Simulation summary

At the r2SCANh level, LaYCu2O4 (lanthanum yttrium copper oxide) (P-3m1) shows a calculated direct band gap of 3.780 eV. At the PET-OMat-S (machine-learned potential) level, Ta7Al (Cmmm) shows a formation enthalpy of -0.04 eV per atom. According to hybrid DFT (HSE06), wurtzite CdO (P63mc) (remark: doubtful: it includes the strain energy of another functional's geometry) has a total energy per atom referenced to the zinc-blende (B3) structure of -14.89 meV/atom. At the BEEF-vdW level, InGaB2P4 (Amm2) shows a min. optical phonon freq. at Γ (imag. as negative) of 60.79 cm-1.